When HgZnTe2 (P3m1) is calculated with MACE-MPA-0 (machine-learned potential), the cell volume per atom is 33.2 Å³/atom. We ran HSE06@PBE on SnPbS2 (P21/m) (4 + 4 superlattice) and found that its calculated electronic band gap is 1.38 eV. In the lab, SnPbS2 (Pnma) shows an optical gap of 1.05 eV. We ran r²SCAN on In4Ga2Sb3As3 (P-4m2) (1 + 1 superlattice) and found that its cell volume per atom is 29.8 Å³/atom. We ran PBEsol on BiRuO3 (R3c) (remark: doubtful) and found that its density of states within about 0.4 eV of the Fermi energy is 0.624 states/eV per atom. We ran SevenNet-0 (machine-learned potential) on LiAgPdO2 (Imm2) and found that its cell volume per atom is 12.8 Å³/atom. We ran PBE+D3(BJ) on a sheet of InSe (two layers, turned 180°, Se over Se) and found that its electron affinity is 4.53 eV. When a 2D sheet of zirconium(IV) sulfide (two layers, turned 180°, S over Zr) is calculated with PBE+D3(BJ), the unit-cell parameter a is 3.638 angstrom, the average nearest-neighbor distance is 2.557 angstrom, the separation of the outermost nuclei along the surface normal is 8.736 angstrom and the centre-to-centre interlayer spacing is 5.817 angstrom. We ran PBE+D3(BJ) on a sheet of PtSe2 (two layers, parallel, Se over Pt) and found that its bilayer binding energy is 0.443 J/m^2. When a 2D sheet of indium(II) sulfide is calculated with PBE+D3(BJ), the unit-cell parameter a is 3.871 angstrom, the average nearest-neighbor distance is 2.535 angstrom and the separation of the outermost nuclei along the surface normal is 5.192 angstrom. When a 2D sheet of GeBi2SeTe3 (two layers, turned 180°, Se over a deeper Te) is calculated with HSE03 (remark: doubtful: it includes the strain energy of another functional's geometry), the bilayer binding energy is -0.021 J/m^2. We ran PBE+D3(BJ) on a 2D sheet of WSSe (two layers, parallel, Se over W) (remark: doubtful) and found that its electron affinity is 4.73 eV. When a 2D sheet of molybdenum(IV) selenide (two layers, turned 180°, Se over a hollow) is calculated with PBE+D2, the valence band maximum below the vacuum level is 5.13 eV. We ran WC on MgCdO2 (P-4m2) and found that its directional harmonic mean hole mass ⟨1/mh*⟩⁻¹ is 0.574 m_0, its Hill-averaged shear modulus GH is 26.17 GPa, its Hill Young's modulus EH is 72.62 GPa, its stiffness matrix element C11 is 158.7 GPa, its stiffness matrix element C12 is 62.01 GPa and its stiffness matrix element C13 is 101.1 GPa. We ran PBE on MgCdZn2O4 (P3m1) (1 + 1 superlattice) and found that its electron effective mass is 0.16 m_0. When In2Al2SSe3 (P3m1) is calculated with PBE+D3(BJ), the crystallographic density Dx is 4.458 g/cm³, the average nearest-neighbor distance is 2.523 angstrom, the unit-cell parameter a is 3.817 angstrom, the unit-cell parameter c is 16.31 angstrom and the mean interatomic distance between aluminum and its 4 nearest neighbouring atoms is 2.485 angstrom. We ran LDA on NiAs-type nickel bismuthide and found that its density of states within about 0.4 eV of the Fermi energy is 0.646 states/eV per atom.